First-principles data

Q: What does RPBE give for β-tin germanium?
A: The density of states N(E) averaged over approximately E_F ± 0.4 eV is 0.386 states/eV per atom.

Q: What does LDA give for Hf4AlN3 (P63/mmc) (on the lattice of Ti4AlN3)?
A: The density of states N(E) averaged over approximately E_F ± 0.4 eV is 0.197 states/eV per atom.

Task: estimate the PBE result for Zr3O (R32, #155).
Answer: density of states N(E) averaged over approximately E_F ± 0.4 eV 0.653 states/eV per atom

Task: estimate the WC result for Hf6CN5 (P-3m1, #164).
Answer: density of states N(E) averaged over approximately E_F ± 0.4 eV 0.271 states/eV per atom

Task: estimate the PW91 result for AuNiS2 (R-3m, #166) (same cell size and shape as AuCrS2).
Answer: density of states N(E) averaged over approximately E_F ± 0.4 eV 0.618 states/eV per atom

Q: What does optB88-vdW give for Sb2Sr2CdFe2O8 (I4/mmm) (remark: doubtful: the average over energy may be far from the value at the Fermi level itself, and can even change the other way)?
A: The density of states N(E) averaged over approximately E_F ± 0.4 eV is 0.335 states/eV per atom and the spin polarization P close to the Fermi level is -53.10 %.

Task: estimate the rSCAN result for Nb3MoCo12 (P4/mmm, #123).
Answer: density of states N(E) averaged over approximately E_F ± 0.4 eV 0.931 states/eV per atom

Task: estimate the PBE+D3(BJ) result for Ta2W2S5Se3 (Cm, #8) (+4.5% equibiaxial strain in (100)).
Answer: density of states N(E) averaged over approximately E_F ± 0.4 eV 0.393 states/eV per atom, E_strain 54.98 meV/atom and mean biaxial stress (tension positive) 9.721 GPa

Task: estimate the PBE result for TaNbN2 (P-6, #174) (uniaxially strained by -3% along [0001]).
Answer: density of states N(E) averaged over approximately E_F ± 0.4 eV 0.120 states/eV per atom, E_strain 20.07 meV/atom and applied uniaxial stress (σ > 0 for tension) -18.85 GPa

Task: estimate the PBEsol result for ZrAs2 (Pnma) (+1.5% biaxial strain in the (100) plane).
Answer: density of states N(E) averaged over approximately E_F ± 0.4 eV 0.207 states/eV per atom

Task: estimate the r²SCAN result for HfWV2S8 (P2/m, #10).
Answer: density of states N(E) averaged over approximately E_F ± 0.4 eV 0.619 states/eV per atom

Task: estimate the GFN1-xTB (tight binding) result for NbW2MoS8 (P3m1) (+0.8% biaxial strain in the (0001) plane).
Answer: density of states N(E) averaged over approximately E_F ± 0.4 eV 0.255 states/eV per atom, E_strain 1.455 meV/atom and mean biaxial stress (tension positive) 1.578 GPa